Computed values

As-doped 4H-SiC (P6₃mc, 1.56% of Si sites substituted, 7.6×10²⁰ cm⁻³), periodic supercell, dopant charge state q = 0, k site next to 4 C, undoped r2SCAN cell parameters, site point group 3m, SOC not included / HSE06 on r2SCAN geometries (remark: this method missed its lab check; another form is close in energy, and other methods may prefer it) / computed energy gap change of the dopant-free host with an equal number of excess electrons in a homogeneous neutralizing background -0.026 eV / optical mass of the pristine host at the same free-electron density with compensating jellium 0.408 m0 / unscreened plasma frequency of the undoped host with the same number of electrons in a jellium background 1.60 eV
2H-phase WSe₂ (P63/mmc) with 6.25% substitution of P for Se (dopant density 2.0×10²¹ cm⁻³), bulk layered material, ordered neutral dopants, lattice constants fixed at pristine r2SCAN+rVV10 values, SOC neglected / TASK on r2SCAN+rVV10 geometries (remark: the same calculation in HSE06 missed its lab check) / computed shift in band-gap energy when the undoped host is given as many holes, balanced by a uniform negative background charge 0.008 eV